Within r2SCAN, K on Zr's site in ZrSi2 (Cmcm) is found to have a partial charge on potassium from Bader analysis of 0.52 e, a μ(K) of 0 μB, a defect relaxation volume of 12.4 Å^3 and a closest K-Si contact of 2.78 Å.